DFT results

We ran PBEsol on WIr2Si2 in #164 (remark: without LO-TO splitting) and found that its ω_max(Γ) is 368 cm-1.